hexagonal lanthana (P-3m1), pair made of interstitial H and an Al-on-La substitution, charge 0, spin 1/2, about C1 symmetry, nucleus: La with 7 O at 2.33 to 2.80 Å and 1 H at 2.69 Å, with the most spin
functional: DD-PBE0 on HSE06 geometries
remark: this charge is never the stable one; the cell is far too small for this state; the isotropic part lacks core polarization
¹³⁹La Fermi contact hyperfine coupling: 52.1 MHz
axial component T of the ¹³⁹La A-tensor (A∥ = a_iso + 2T): 10.8 MHz